{"compound": "TiCpCl3 adsorbed on Al-terminated γ-TiAl(110) precovered with 17.5 Al per nm²", "system": "1.37 nm² surface supercell", "method": "rev-vdW-DF2", "remark": "this method missed its lab check on clean surfaces; an adsorbed state may be short-lived; it binds differently on the clean surface", "E_ads − E_ads(clean surface), positive if weaker [eV]": -0.29}
{"compound": "Si(100)-(2×1), with one H on each dimer atom", "system": "band of the Si-H stretch of SiH bonded to three Si (3 modes per cell) at the reacting site before the step Si-H* + Hf(NEt2)4 → Si-Hf(NEt2)3* + HNEt2, 1.2 nm² cell", "method": "rev-vdW-DF2", "remark": "not checked against measurements", "IR intensity per cell from the dynamic dipole normal to the surface [km/mol]": 52}
{"compound": "reaction Ir(EtCp)(chd)(g) → Ir(s) + cyclo[C(CHCH3)CHCHCHCH](g) + C6H6(g) + 3/2 H2(g)", "system": "chd: 1,3-cyclohexadiene", "method": "ωB97M-V with measured sublimation enthalpies", "remark": "this method missed its lab check", "enthalpy of reaction at 298 K [eV]": 0.76}
{"compound": "lithium at the Σ5 (210)[001] symmetric tilt grain boundary in bcc molybdenum", "system": "substituting for Mo on the boundary plane, one solute atom per 0.89 nm²", "method": "r2SCAN meta-GGA", "remark": "this method missed its lab check", "energy of the segregated solute minus that of the solute on a substitutional site in bulk Mo [eV]": -0.56}